Ca3La3Sn2 (space group Pmmm, #47), (001)-plane biaxial strain: -4.5%, cell clamped out of plane; optB88-vdW; density of states within about 0.2 eV of the Fermi level: 0.923 states/eV per atom; energy relative to the unstrained cell: 41.18 meV/atom; mean in-plane stress, positive in tension: -4.954 GPa
AgTlSe (space group Pnma, #62); AM05 (remark: doubtful); mean electron effective mass: 0.20 electron masses
In8Te2Se5S, 2D form, ΔL/L_0 = +3% along the in-plane direction orthogonal to a shortest lattice vector, other dimensions clamped; HSE06@PBE; electron affinity: 4.18 eV
Sr2TiSnO6 (space group I4/m, #87), under an applied pressure of 4 GPa; DFT (PBE); computed smallest direct gap: 3.001 eV